DFT results

SnGeSeTe in R3m | PBE | effective mass of electrons: 0.31 m_0